Simulation summary

We ran r²SCAN+rVV10 on orthorhombic CaBaCs2Sb2 in Pccm and found that its formation energy is -0.99 eV/atom.
We ran r2SCAN on monoclinic VCuO3 in P2_1/m and found that its formation energy is -1.87 eV/atom.
When tetragonal Zn3CuPd4 in P4/mmm (non-spin-polarized) is calculated with r2SCAN, the formation energy is -0.50 eV/atom.
When trigonal Ba2H3I in P-3m1 is calculated with HSEsol, the formation energy is -1.04 eV/atom.
We ran PBE on hexagonal RhYP in P-62m and found that its formation energy is -1.25 eV/atom.
When Li2Ga2Se3S in P21 is calculated with PBE, the formation energy is -0.94 eV/atom.
We ran r2SCAN on tetragonal Rh2BaAsP in P4/nmm and found that its formation energy is -1.01 eV/atom.
When trigonal Ag15Ni2O3 in P-3m1 is calculated with PBEsol, the formation energy is -0.19 eV/atom.
We ran r2SCAN on FeB-type CuEu and found that its formation energy is -0.12 eV/atom.
We ran r2SCAN on rhombohedral CH3NH3GeCl3 in R3m and found that its formation energy is -0.59 eV/atom.
We ran r²SCAN+rVV10 on BaSc2ZrSe6 in P312 and found that its formation energy is -1.94 eV/atom.
We ran r2SCAN on cubic ZnRh2Si in Fm-3m and found that its formation energy is -0.70 eV/atom.
We ran r2SCAN on RbCd2Bi2 in I4/mmm and found that its formation energy is -0.27 eV/atom.
When tetragonal Nb2Ti in I4/mmm is calculated with PBE, the formation energy is 0.04 eV/atom.
When trigonal Al2Be15Si2C11 in P3m1 is calculated with r2SCAN, the formation energy is -0.25 eV/atom.
We ran r2SCAN on hexagonal CsPbO4C in P-6 and found that its formation energy is -1.49 eV/atom.
When cubic CrHgK2F6 in Fm-3m is calculated with r²SCAN+U, the formation energy is -2.62 eV/atom.
We ran PBE on tetragonal LaSbSe in P4/nmm and found that its formation energy is -1.53 eV/atom.
We ran HSE06+D3 on BaSiOTeSe in P212121 and found that its formation energy is -1.93 eV/atom.
When RaPb4WO8 in P2/c is calculated with r2SCAN, the formation energy is -1.87 eV/atom.
When monoclinic Sb2OCl8 in C2/m is calculated with r²SCAN+D4, the formation energy is -0.93 eV/atom.
We ran r²SCAN+rVV10 on orthorhombic RhMn2Cl6 in Pnnm and found that its formation energy is -1.31 eV/atom.
When rhombohedral Bi5Cd4 in R-3m is calculated with r2SCAN, the formation energy is 0.08 eV/atom.
We ran r2SCAN on monoclinic MnNa4N3 in C2/m and found that its formation energy is -0.26 eV/atom.